Calculated properties

When Li3Al5 [Cmmm, No. 65] is calculated with DFT-r2SCAN, the cell volume per atom is 16.1 Å^3/atom.
When Ca7MgTi8O24 [R3, No. 146] is calculated with DFT-r2SCAN, the ρ is 3.96 g cm⁻³, the energy relative to competing phases is 26 meV per atom and the cohesion energy is 6.44 eV per atom.
We ran r²SCAN+rVV10 on AgSc2O4H [R-3m, No. 166] and found that its ρ is 4.63 g cm⁻³, its energy relative to competing phases is 37 meV per atom and its cohesion energy is 5.83 eV per atom.
We ran DFT-r2SCAN on Sr2CoO3 [C2/m, No. 12] and found that its ρ is 5.41 g cm⁻³ and its cohesion energy is 5.19 eV per atom.
When NaOsAlH6 [P312] is calculated with r²SCAN+rVV10, the magnetic moment is 0.00 μB per atom.
When CeTh2O6 [I4/mmm, No. 139] is calculated with DFT-HSE06, the computed energy band gap is 3.43 eV.
We ran DFT-r2SCAN on Cd(OH)Br (cadmium hydroxide bromide) [P3m1, No. 156] and found that its high-frequency dielectric constant ε_∞ (r2SCAN) is 3.85.
We ran r²SCAN+rVV10 on BaInGeH [P3m1, No. 156] and found that its ρ is 5.76 g cm⁻³, its energy relative to competing phases is -34 meV per atom and its cohesion energy is 3.41 eV per atom.
When Ba2Sn [Pnma, No. 62] is calculated with DFT-HSE06, the computed energy band gap is 0.38 eV.
When KSr3Cu4 [P-6m2, No. 187] is calculated with DFT-r2SCAN, the ρ is 3.59 g cm⁻³, the energy relative to competing phases is 30 meV per atom, the cohesion energy is 2.76 eV per atom and the N(E_F) is 0.53 per eV per atom.
When PbIF [P4/nmm] is calculated with r²SCAN, of the electrons alone, the Δn is 0.373 and the RI is 2.340.
We ran r²SCAN+rVV10 on CsKI2F4 [C2/c, No. 15] and found that its principal component of the electric field gradient at the iodine nucleus is 206.13 10²¹ V/m², its asymmetry parameter of the electric field gradient at the iodine site is 0.01 and its highest ¹²⁷I nuclear quadrupole resonance (NQR) frequency is 1028.7 MHz.
When K3Si3B2O10Br [C2] is calculated with DFT-r2SCAN, the ρ is 2.84 g cm⁻³, the energy relative to competing phases is 31 meV per atom and the cohesion energy is 5.78 eV per atom.
When CaGa2Br5Cl [Pnma] (window: 120 400) is calculated with r²SCAN+rVV10, the Raman shift of the strongest line from 120 to 400 cm⁻¹ is 186 1/cm, the Raman efficiency of the most intense line between 120 and 400 cm⁻¹ is 293.7 10⁻⁹ per cm and steradian, the total Raman scattering efficiency in the 120–400 cm⁻¹ range (excluding LO modes) is 808.8 10⁻⁹ per cm and steradian, the area of the dominant Raman band in the 120–400 cm⁻¹ window normalised to the whole-spectrum area is 23 % and the highest Γ-point phonon frequency without LO–TO splitting is 344 1/cm.
When MgGaBr3 [R-3] is calculated with vdW-DF3-opt2, the enthalpy of formation is -1.11 eV per atom.
When shandite Rh3Sn2S2 is calculated with DFT-r2SCAN, the ρ is 8.14 g cm⁻³, the energy relative to competing phases is 15 meV per atom, the cohesion energy is 4.66 eV per atom and the N(E_F) is 0.53 per eV per atom. As measured, Rh3Sn2S2 (R-3m) has a density of 8.243 g/cm³ (trigonal, X-ray density).